Relaxed structures from a DFT study of these cases:
- a 2-atom Bi cluster on Al(111)
- a single Bi adatom on Al(111)
- a 3-atom Bi cluster on Al(111)
- a 4-atom Bi cluster on Al(111)
- a 5-atom Bi cluster on Al(111)
- a 6-atom Bi cluster on Al(111)

They can include metastable forms and reference structures, such as a clean host or a free molecule. Learned potentials proposed many of the starting structures, and made any amorphous part.

A slab (Al64Bi6), relaxed in r2SCAN+rVV10 with the first 32 atoms held:
70
Lattice="11.284 0 0 5.642 9.7722 0 0 0 25.4" pbc="T T F"
Al 1.41 0.814 2
Al 4.232 0.814 2
Al 7.052 0.814 2
Al 9.874 0.814 2
Al 2.821 3.257 2
Al 5.642 3.257 2
Al 8.463 3.257 2
Al 11.284 3.257 2
Al 4.232 5.7 2
Al 7.052 5.7 2
Al 9.874 5.7 2
Al 12.694 5.7 2
Al 5.642 8.143 2
Al 8.463 8.143 2
Al 11.284 8.143 2
Al 14.105 8.143 2
Al 2.821 1.629 4.303
Al 5.642 1.629 4.303
Al 8.463 1.629 4.303
Al 11.284 1.629 4.303
Al 4.232 4.072 4.303
Al 7.052 4.072 4.303
Al 9.874 4.072 4.303
Al 12.694 4.072 4.303
Al 5.642 6.515 4.303
Al 8.463 6.515 4.303
Al 11.284 6.515 4.303
Al 14.105 6.515 4.303
Al 7.052 8.958 4.303
Al 9.874 8.958 4.303
Al 12.694 8.958 4.303
Al 15.516 8.958 4.303
Al 1.421 2.436 6.636
Al 4.228 2.439 6.632
Al 9.861 2.445 6.556
Al 7.061 2.47 6.616
Al 2.823 4.89 6.55
Al 5.659 4.898 6.621
Al 8.459 4.877 6.594
Al 11.273 4.901 6.589
Al 4.239 7.331 6.624
Al 7.048 7.324 6.617
Al 9.872 7.323 6.595
Al 11.292 9.768 6.553
Al 14.103 9.762 6.576
Al 16.921 9.765 6.558
Al 12.705 7.333 6.652
Al 8.463 9.769 6.652
Al 4.298 0.788 8.945
Al 7.08 0.839 8.853
Al 9.859 0.829 8.882
Al 5.603 3.237 8.895
Al 8.498 3.232 8.932
Al 2.802 3.332 8.929
Al 11.258 3.252 8.858
Al 4.22 5.688 8.863
Al 7.054 5.686 8.906
Al 9.843 5.672 8.884
Al 12.698 5.656 8.922
Al 8.458 8.134 8.92
Al 5.625 8.176 8.94
Al 11.269 8.185 8.925
Al 1.332 0.787 8.97
Al 14.131 8.174 8.954
Bi 2.847 1.66 11.177
Bi 12.502 7.192 11.267
Bi 6.968 3.703 11.359
Bi 5.567 6.522 11.438
Bi 9.906 5.255 11.655
Bi 8.343 7.895 11.72

A slab (Al64Bi6), relaxed in r2SCAN+rVV10 with the first 32 atoms held:
70
Lattice="11.284 0 0 5.642 9.7722 0 0 0 25.4" pbc="T T F"
Al 1.41 0.814 2
Al 4.232 0.814 2
Al 7.052 0.814 2
Al 9.874 0.814 2
Al 2.821 3.257 2
Al 5.642 3.257 2
Al 8.463 3.257 2
Al 11.284 3.257 2
Al 4.232 5.7 2
Al 7.052 5.7 2
Al 9.874 5.7 2
Al 12.694 5.7 2
Al 5.642 8.143 2
Al 8.463 8.143 2
Al 11.284 8.143 2
Al 14.105 8.143 2
Al 2.821 1.629 4.303
Al 5.642 1.629 4.303
Al 8.463 1.629 4.303
Al 11.284 1.629 4.303
Al 4.232 4.072 4.303
Al 7.052 4.072 4.303
Al 9.874 4.072 4.303
Al 12.694 4.072 4.303
Al 5.642 6.515 4.303
Al 8.463 6.515 4.303
Al 11.284 6.515 4.303
Al 14.105 6.515 4.303
Al 7.052 8.958 4.303
Al 9.874 8.958 4.303
Al 12.694 8.958 4.303
Al 15.516 8.958 4.303
Al 4.239 2.463 6.546
Al 0.014 0.006 6.592
Al 5.665 0.011 6.561
Al 8.436 0.002 6.604
Al 12.682 2.448 6.593
Al 7.06 2.458 6.632
Al 9.874 2.459 6.567
Al 5.652 4.909 6.57
Al 8.47 4.9 6.577
Al 11.286 4.901 6.638
Al 14.098 4.908 6.559
Al 9.892 7.33 6.637
Al 15.51 7.35 6.56
Al 7.062 7.359 6.638
Al 8.457 9.768 6.593
Al 12.697 7.348 6.682
Al 4.244 0.833 8.822
Al 9.859 0.815 8.786
Al 2.837 3.243 8.844
Al 1.427 0.819 8.873
Al 11.278 3.244 8.926
Al 5.613 3.273 8.86
Al 4.244 5.707 8.865
Al 7.035 5.711 8.907
Al 5.578 8.135 8.932
Al 8.512 8.152 8.944
Al 7.018 0.845 8.984
Al 8.474 3.263 8.953
Al 9.801 5.656 8.951
Al 12.785 5.659 8.966
Al 11.258 8.191 8.976
Al 14.125 8.179 8.982
Bi 11.311 6.379 11.213
Bi 7.009 8.812 11.268
Bi 12.146 2.144 11.497
Bi 7.302 2.63 11.483
Bi 13.295 9.211 11.595
Bi 9.617 1.4 12.962

A slab (Al64Bi6), relaxed in RPBE with the first 32 atoms held:
70
Lattice="11.4993 0 0 5.7497 9.9587 0 0 0 25.8846" pbc="T T F"
Al 1.437 0.83 2.038
Al 4.313 0.83 2.038
Al 7.187 0.83 2.038
Al 10.062 0.83 2.038
Al 2.875 3.319 2.038
Al 5.75 3.319 2.038
Al 8.624 3.319 2.038
Al 11.499 3.319 2.038
Al 4.313 5.809 2.038
Al 7.187 5.809 2.038
Al 10.062 5.809 2.038
Al 12.936 5.809 2.038
Al 5.75 8.298 2.038
Al 8.625 8.298 2.038
Al 11.499 8.298 2.038
Al 14.374 8.298 2.038
Al 2.875 1.66 4.385
Al 5.75 1.66 4.385
Al 8.625 1.66 4.385
Al 11.499 1.66 4.385
Al 4.313 4.15 4.385
Al 7.187 4.15 4.385
Al 10.062 4.15 4.385
Al 12.936 4.15 4.385
Al 5.75 6.639 4.385
Al 8.625 6.639 4.385
Al 11.499 6.639 4.385
Al 14.374 6.639 4.385
Al 7.187 9.129 4.385
Al 10.062 9.129 4.385
Al 12.936 9.129 4.385
Al 15.812 9.129 4.385
Al 2.875 0.021 6.694
Al 5.774 0.003 6.714
Al 1.46 2.502 6.732
Al 4.289 2.48 6.708
Al 7.194 2.493 6.67
Al 10.054 2.475 6.695
Al 5.753 4.981 6.678
Al 11.523 4.968 6.733
Al 14.361 4.967 6.712
Al 4.316 7.474 6.654
Al 10.052 7.46 6.74
Al 12.931 7.492 6.709
Al 5.769 9.951 6.686
Al 8.616 0.009 6.761
Al 8.628 4.984 6.759
Al 7.199 7.462 6.787
Al 1.453 0.801 9.044
Al 10.102 0.774 8.998
Al 11.458 3.225 9.046
Al 5.726 3.3 9.026
Al 4.314 5.8 8.988
Al 11.496 8.296 9.029
Al 4.336 0.832 9.075
Al 7.154 0.896 9.103
Al 2.897 3.333 9.104
Al 8.624 3.296 9.069
Al 7.101 5.719 9.138
Al 10.162 5.726 9.117
Al 12.992 5.866 9.099
Al 14.471 8.249 9.115
Al 5.758 8.284 9.076
Al 8.684 8.351 9.077
Bi 8.595 6.625 11.361
Bi 12.652 4.089 11.49
Bi 13.236 9.274 11.481
Bi 3.029 1.555 11.703
Bi 9.713 1.555 11.719
Bi 6.43 9.432 11.77

A slab (Al64Bi6), relaxed in PBEsol with the first 32 atoms held:
70
Lattice="11.3542 0 0 5.6771 9.833 0 0 0 25.558" pbc="T T F"
Al 1.419 0.819 2.012
Al 4.258 0.819 2.012
Al 7.096 0.819 2.012
Al 9.935 0.819 2.012
Al 2.838 3.277 2.012
Al 5.677 3.277 2.012
Al 8.516 3.277 2.012
Al 11.354 3.277 2.012
Al 4.258 5.735 2.012
Al 7.096 5.735 2.012
Al 9.935 5.735 2.012
Al 12.773 5.735 2.012
Al 5.677 8.194 2.012
Al 8.516 8.194 2.012
Al 11.354 8.194 2.012
Al 14.193 8.194 2.012
Al 2.838 1.639 4.33
Al 5.677 1.639 4.33
Al 8.516 1.639 4.33
Al 11.354 1.639 4.33
Al 4.258 4.097 4.33
Al 7.096 4.097 4.33
Al 9.935 4.097 4.33
Al 12.773 4.097 4.33
Al 5.677 6.556 4.33
Al 8.516 6.556 4.33
Al 11.354 6.556 4.33
Al 14.193 6.556 4.33
Al 7.096 9.014 4.33
Al 9.935 9.014 4.33
Al 12.773 9.014 4.33
Al 15.613 9.014 4.33
Al 2.842 0.02 6.61
Al 9.917 2.45 6.607
Al 1.443 2.474 6.638
Al 4.237 2.453 6.637
Al 7.1 2.47 6.596
Al 5.679 4.917 6.613
Al 14.178 4.91 6.636
Al 4.258 7.371 6.575
Al 12.763 7.395 6.639
Al 5.696 9.822 6.592
Al 11.375 9.831 6.634
Al 8.503 0.005 6.656
Al 8.519 4.924 6.682
Al 11.374 4.916 6.651
Al 7.111 7.364 6.692
Al 9.932 7.367 6.666
Al 1.428 0.796 8.91
Al 9.967 0.751 8.851
Al 11.298 3.188 8.892
Al 5.647 3.263 8.945
Al 4.248 5.72 8.903
Al 5.677 8.164 8.938
Al 4.289 0.819 8.958
Al 7.07 0.895 8.957
Al 2.839 3.298 8.993
Al 8.507 3.268 8.991
Al 7.015 5.656 9.033
Al 10.022 5.664 9.027
Al 12.812 5.785 9.009
Al 14.28 8.139 8.986
Al 11.352 8.191 8.963
Al 8.569 8.252 8.95
Bi 8.464 6.608 11.229
Bi 12.381 4.003 11.338
Bi 13.087 9.206 11.297
Bi 2.947 1.544 11.488
Bi 9.616 1.634 11.492
Bi 6.321 9.309 11.55

A slab (Al64Bi6), relaxed in RPBE with the first 32 atoms held:
70
Lattice="11.4993 0 0 5.7497 9.9587 0 0 0 25.8846" pbc="T T F"
Al 1.437 0.83 2.038
Al 4.313 0.83 2.038
Al 7.187 0.83 2.038
Al 10.062 0.83 2.038
Al 2.875 3.319 2.038
Al 5.75 3.319 2.038
Al 8.624 3.319 2.038
Al 11.499 3.319 2.038
Al 4.313 5.809 2.038
Al 7.187 5.809 2.038
Al 10.062 5.809 2.038
Al 12.936 5.809 2.038
Al 5.75 8.298 2.038
Al 8.625 8.298 2.038
Al 11.499 8.298 2.038
Al 14.374 8.298 2.038
Al 2.875 1.66 4.385
Al 5.75 1.66 4.385
Al 8.625 1.66 4.385
Al 11.499 1.66 4.385
Al 4.313 4.15 4.385
Al 7.187 4.15 4.385
Al 10.062 4.15 4.385
Al 12.936 4.15 4.385
Al 5.75 6.639 4.385
Al 8.625 6.639 4.385
Al 11.499 6.639 4.385
Al 14.374 6.639 4.385
Al 7.187 9.129 4.385
Al 10.062 9.129 4.385
Al 12.936 9.129 4.385
Al 15.812 9.129 4.385
Al 0.011 0.009 6.71
Al 5.778 0.017 6.659
Al 8.6 0.001 6.723
Al 4.321 2.513 6.652
Al 10.064 2.503 6.691
Al 12.917 2.497 6.704
Al 5.763 4.999 6.671
Al 8.636 4.99 6.684
Al 14.363 5.003 6.662
Al 7.2 7.506 6.748
Al 15.802 7.492 6.658
Al 8.617 9.956 6.697
Al 7.203 2.504 6.761
Al 11.503 5 6.763
Al 10.09 7.47 6.753
Al 12.942 7.492 6.811
Al 1.459 0.835 9.02
Al 10.043 0.827 8.96
Al 4.326 0.854 8.95
Al 2.886 3.3 8.986
Al 5.718 3.34 9.018
Al 4.325 5.818 8.981
Al 7.17 5.82 9.037
Al 8.637 3.323 9.143
Al 11.495 3.305 9.097
Al 9.987 5.76 9.107
Al 13.048 5.754 9.134
Al 5.666 8.283 9.067
Al 8.695 8.309 9.09
Al 11.48 8.375 9.13
Al 7.146 0.865 9.154
Al 14.393 8.338 9.153
Bi 11.545 6.544 11.383
Bi 7.122 8.934 11.422
Bi 12.317 2.096 11.712
Bi 7.456 2.63 11.716
Bi 13.548 9.378 11.815
Bi 9.772 1.383 13.264

A slab (Al64Bi6), relaxed in PBEsol with the first 32 atoms held:
70
Lattice="11.3542 0 0 5.6771 9.833 0 0 0 25.558" pbc="T T F"
Al 1.419 0.819 2.012
Al 4.258 0.819 2.012
Al 7.096 0.819 2.012
Al 9.935 0.819 2.012
Al 2.838 3.277 2.012
Al 5.677 3.277 2.012
Al 8.516 3.277 2.012
Al 11.354 3.277 2.012
Al 4.258 5.735 2.012
Al 7.096 5.735 2.012
Al 9.935 5.735 2.012
Al 12.773 5.735 2.012
Al 5.677 8.194 2.012
Al 8.516 8.194 2.012
Al 11.354 8.194 2.012
Al 14.193 8.194 2.012
Al 2.838 1.639 4.33
Al 5.677 1.639 4.33
Al 8.516 1.639 4.33
Al 11.354 1.639 4.33
Al 4.258 4.097 4.33
Al 7.096 4.097 4.33
Al 9.935 4.097 4.33
Al 12.773 4.097 4.33
Al 5.677 6.556 4.33
Al 8.516 6.556 4.33
Al 11.354 6.556 4.33
Al 14.193 6.556 4.33
Al 7.096 9.014 4.33
Al 9.935 9.014 4.33
Al 12.773 9.014 4.33
Al 15.613 9.014 4.33
Al 0.006 0.011 6.634
Al 5.7 0.016 6.586
Al 8.496 0.006 6.643
Al 4.267 2.479 6.583
Al 9.935 2.465 6.605
Al 12.76 2.47 6.619
Al 5.691 4.94 6.605
Al 8.52 4.936 6.602
Al 14.189 4.936 6.583
Al 15.607 7.393 6.576
Al 8.514 9.829 6.622
Al 7.105 2.477 6.67
Al 11.355 4.945 6.66
Al 7.109 7.409 6.676
Al 9.957 7.379 6.669
Al 12.775 7.399 6.716
Al 1.441 0.833 8.889
Al 4.269 0.839 8.873
Al 9.917 0.819 8.887
Al 2.856 3.257 8.898
Al 5.651 3.298 8.921
Al 11.338 3.295 8.931
Al 4.275 5.741 8.896
Al 7.054 0.847 9.013
Al 8.536 3.297 8.977
Al 9.853 5.701 8.984
Al 12.885 5.676 8.991
Al 7.079 5.753 8.971
Al 5.595 8.181 8.951
Al 8.58 8.201 8.996
Al 14.216 8.207 8.999
Al 11.324 8.252 9.021
Bi 11.414 6.395 11.235
Bi 7.005 8.906 11.27
Bi 12.21 2.195 11.462
Bi 7.393 2.574 11.478
Bi 13.327 9.165 11.568
Bi 9.715 1.244 12.856
